Computed values

Crystal & Symmetry & Functional & Remark & Result \\
\hline
InHg2AgS4 & I-42m, No. 121 & r2SCAN & without LO-TO splitting & highest zone-center phonon 306 cm-1 \\
Zr5HfN6 & P4/mmm, No. 123 & r2SCAN & - & volume 12.0 Å³/atom \\